We ran B3LYP-D4/C-PCM on the intermediate in aqueous H3PO4 cleavage of the Ti-N bond of Ti(OH)3-NH2, a cluster model of an oxidised Ti nitride surface (3 further explicit waters, etchant at 1 mol/L, a path on which the metal first binds the new group; at this point: with the bond whole and a new group other than water on the metal) and found that its r(Ti–N_leaving) is 2.231 Å.